Computed values

Compound; Method; Remark; Result; experiment
Tl (10-10)–PtTe2 monolayer interface; r2SCAN+rVV10 with HSE06 band edges; this method failed a lab check: a barrier's change between two contacts, against spectra; "E_c − E_F at the interface 0.602 eV; E_F − E_v at the interface 0.0492 eV"; -
P-6m2 TaN(10-11) on F-43m ZnS(110); r2SCAN+rVV10 with HSE06 band edges; this method failed a lab check: a barrier's change between two metals on one substrate; "E_c − E_F at the interface 0.784 eV; E_F − E_v at the interface 2.62 eV"; -
Ni2Si–InGaAs2 (110) interface; r2SCAN with HSE06 band edges; "this method failed a lab check: a barrier's change between two contacts on one III–V crystal; this method failed a lab check: a barrier's change between two nitrides or other such compounds on Si or Ge"; "E_c − E_F at the interface -0.0680 eV; E_F − E_v at the interface 0.587 eV"; -
MoN–InGaAs2 (001) interface; r2SCAN with HSE06 band edges; "this method failed a lab check: a barrier's change between two contacts on one III–V crystal; this method failed a lab check: a barrier's change between two nitrides or other such compounds on Si or Ge"; "E_c − E_F at the interface 0.0167 eV; E_F − E_v at the interface 0.502 eV"; -
Au (111) (Fm-3m) on a SrO (100) (Fm-3m) substrate; r2SCAN+rVV10 with HSE06 band edges; this method failed a lab check: a barrier's change between two metals on one substrate; "E_c − E_F at the interface 3.15 eV; E_F − E_v at the interface 1.62 eV"; -
TaN (100) (Fm-3m) on a HfO2 (001) (P4_2/nmc) substrate; r2SCAN+rVV10 with HSE06 band edges; this method failed a lab check: a barrier's change between two metals on one substrate; "E_c − E_F at the interface 1.17 eV; E_F − E_v at the interface 5.14 eV"; -
Au (111) (Fm-3m) on a RbBr (100) (Fm-3m) substrate; r2SCAN+rVV10 with HSE06 band edges; this method failed a lab check: a barrier's change between two metals on one substrate; "E_c − E_F at the interface 2.99 eV; E_F − E_v at the interface 2.37 eV"; -
VTc (110) (Pm-3m) on a GeO2 (100) (P4_2/mnm) substrate; r2SCAN+rVV10 with HSE06 band edges; this method failed a lab check: a barrier's change between two metals on one substrate; "E_c − E_F at the interface -0.00793 eV; E_F − E_v at the interface 3.76 eV"; -
ErSi–GaP (100) interface; r2SCAN with HSE06 band edges; "this method failed a lab check: a barrier's change between two contacts on one III–V crystal; this method failed a lab check: a barrier's change between two nitrides or other such compounds on Si or Ge; 4f levels left out"; "E_c − E_F at the interface 0.980 eV; E_F − E_v at the interface 1.25 eV"; -
FeCo (110) (Pm-3m) on a ZnSe (110) (F-43m) substrate; r2SCAN+rVV10 with HSE06 band edges; this method failed a lab check: a barrier's change between two metals on one substrate; "E_c − E_F at the interface 0.356 eV; E_F − E_v at the interface 1.99 eV"; -
Fd-3m LaPt2(111) on Fm-3m BaSe(100); r2SCAN+rVV10 with HSE06 band edges; this method failed a lab check: a barrier's change between two metals on one substrate; "E_c − E_F at the interface 0.193 eV; E_F − E_v at the interface 2.47 eV"; -
NbS2–WS2 monolayer interface; r2SCAN+rVV10 with HSE06 band edges; this method failed a lab check: a barrier's change between two contacts, against spectra; "E_c − E_F at the interface 1.97 eV; E_F − E_v at the interface 0.0948 eV"; -
Rh (001)–KBr (110) interface; r2SCAN+rVV10 with HSE06 band edges; -; E_c − E_F at the interface 2.24 eV; -
NiAl (110)–MoTe2 monolayer interface; r2SCAN+rVV10 with HSE06 band edges; this method failed a lab check: a barrier's change between two contacts, against spectra; "E_c − E_F at the interface 0.560 eV; E_F − E_v at the interface 0.815 eV"; -
monolayer MoSSe (S side down) on Pb(111); r2SCAN+rVV10 with HSE06 band edges; this method failed a lab check: a barrier's change between two contacts, against spectra; "E_c − E_F at the interface 0.242 eV; E_F − E_v at the interface 1.71 eV"; -
BaSi6 on SiGe(110); r2SCAN with HSE06 band edges; -; "E_c − E_F at the interface 0.599 eV; E_F − E_v at the interface 0.436 eV"; -
Yb3Si5 on ZnS(001); r2SCAN with HSE06 band edges; "this method failed a lab check: a barrier's change between two contacts on one III–V crystal; this method failed a lab check: a barrier's change between two nitrides or other such compounds on Si or Ge"; "E_c − E_F at the interface 0.523 eV; E_F − E_v at the interface 2.84 eV"; -
Pt (111) (Fm-3m) on a SnO2 (101) (P4_2/mnm) substrate; r2SCAN+rVV10 with HSE06 band edges; this method failed a lab check: a barrier's change between two metals on one substrate; "E_c − E_F at the interface 0.554 eV; E_F − E_v at the interface 2.30 eV"; -
Ir (100) (Fm-3m) on a BaWO4 (112) (I4_1/a) substrate, coincidence cell 4; r2SCAN+rVV10 with HSE06 band edges; this method failed a lab check: a barrier's change between two metals on one substrate; "E_c − E_F at the interface 2.47 eV; E_F − E_v at the interface 3.75 eV"; -
Zr (10-10) (P6_3/mmc) on a MgO (100) (Fm-3m) substrate, coincidence cell 2; r2SCAN+rVV10 with HSE06 band edges; this method failed a lab check: a barrier's change between two metals on one substrate; "E_c − E_F at the interface 1.95 eV; E_F − E_v at the interface 4.75 eV"; -
Sn(100) on LaPO4(010) (monazite structure); r2SCAN+rVV10 with HSE06 band edges; -; E_c − E_F at the interface 3.36 eV; -
Ti3Al (20-21) (P6_3/mmc) on a CuI (110) (F-43m) substrate; r2SCAN+rVV10 with HSE06 band edges; this method failed a lab check: a barrier's change between two metals on one substrate; "E_c − E_F at the interface 1.16 eV; E_F − E_v at the interface 1.40 eV"; -
In (110) (I4/mmm) on a BP (110) (F-43m) substrate; r2SCAN+rVV10 with HSE06 band edges; this method failed a lab check: a barrier's change between two metals on one substrate; "E_c − E_F at the interface 1.35 eV; E_F − E_v at the interface 0.603 eV"; -
Y2C3 (100) (I-43d) on a CaSe (100) (Fm-3m) substrate; r2SCAN+rVV10 with HSE06 band edges; this method failed a lab check: a barrier's change between two metals on one substrate; "E_c − E_F at the interface 1.20 eV; E_F − E_v at the interface 1.65 eV"; -
RhSi–ZnS (110) interface; r2SCAN with HSE06 band edges; "this method failed a lab check: a barrier's change between two contacts on one III–V crystal; this method failed a lab check: a barrier's change between two nitrides or other such compounds on Si or Ge"; "E_c − E_F at the interface 1.54 eV; E_F − E_v at the interface 1.82 eV"; -
Cmcm HfSi2(010) on P63mc AlN(11-20); r2SCAN+rVV10 with HSE06 band edges; this method failed a lab check: a barrier's change between two metals on one substrate; "E_c − E_F at the interface 2.18 eV; E_F − E_v at the interface 3.46 eV"; -
Ti (0001)–YF3 (001) interface; r2SCAN+rVV10 with HSE06 band edges; -; E_c − E_F at the interface 3.28 eV; -
Ru (0001)–BaO (001) interface; r2SCAN+rVV10 with HSE06 band edges; -; E_c − E_F at the interface 1.47 eV; -
Cu (111) (Fm-3m) on a Li3TaO4 (001) (C2/c) substrate; r2SCAN+rVV10 with HSE06 band edges; this method failed a lab check: a barrier's change between two metals on one substrate; "E_c − E_F at the interface 2.30 eV; E_F − E_v at the interface 3.86 eV"; -
Au (100) (Fm-3m) on a GaN (110) (F-43m) substrate, coincidence cell 2; r2SCAN+rVV10 with HSE06 band edges; this method failed a lab check: a barrier's change between two metals on one substrate; "E_c − E_F at the interface 1.13 eV; E_F − E_v at the interface 1.87 eV"; "Au on GaN: Schottky barrier for electrons = 0.94 eV (film, n-type, unintentionally doped, HVPE-grown, capacitance-voltage); Au on GaN (α): Schottky barrier for holes = 0.57 eV (p-type)"
V2AlC (10-10) (P6_3/mmc) on a GeO2 (100) (P4_2/mnm) substrate; r2SCAN+rVV10 with HSE06 band edges; this method failed a lab check: a barrier's change between two metals on one substrate; "E_c − E_F at the interface -0.0632 eV; E_F − E_v at the interface 3.81 eV"; -
Fm-3m Co2FeSi(111) on Fm-3m CdF2(111); r2SCAN+rVV10 with HSE06 band edges; this method failed a lab check: a barrier's change between two metals on one substrate; "E_c − E_F at the interface 0.145 eV; E_F − E_v at the interface 5.08 eV"; -